Simulation summary

r2SCAN shifted to the HSE06 gap + SOC run on Na4Pa3TaN8 [R-3m] finished: refractive index at long wavelengths = 2.47, electronic permittivity = 6.11, refractive index at 589 nm = 2.62, birefringence at long wavelengths = 0.476, birefringence at 589 nm = 0.566, onset of direct absorption at 1 per μm = 3.09 eV